DFT results

cubic NbC (columbium carbide) (F-43m), (110) surface plane, 10.2 Å film by DFT (PBE) (remark: doubtful: it includes the strain energy of another functional's geometry) => surface energy 1.96 J/m2; vs experiment: NbC (Fm-3m): mean surface energy 2.35 J/m²